First-principles data

We ran DFT (PBEsol) on Fe2PtCo2NiGa2 (space group P-4m2) and found that its density of states within about 0.2 eV of the Fermi energy is 0.579 states/eV per atom, its degree of spin polarisation around EF is -48.52 %, its G_Hill is 81.72 GPa, its E_VRH is 216.9 GPa, its C11 is 284.3 GPa and its C12 is 155.5 GPa. We ran DFT (PBEsol) on Mo6SnPb (space group Pm-3) (+0.75% equibiaxial strain in (001)) and found that its density of states within about 0.2 eV of the Fermi energy is 0.592 states/eV per atom, its E_strained − E_unstrained is 2.453 meV atom⁻¹ and its half-trace of the in-plane stress tensor (compression negative) is 3.220 GPa.